PET-OMat-S (machine-learned potential) gives CdCrF4 in I4/mcm (+1.5% shear strain between [110] and [001]) an energy relative to the unstrained structure of 0.285 meV/atom and a shear component of the stress tensor of 0.448 GPa.
DFT (PBEsol) gives rhombohedral ordered AlP0.25As0.75 in R3m (+1.5% biaxial strain in the (0001) plane) an energy relative to the unstrained structure of 4.620 meV/atom and a mean in-plane stress (negative in compression) of 2.290 GPa.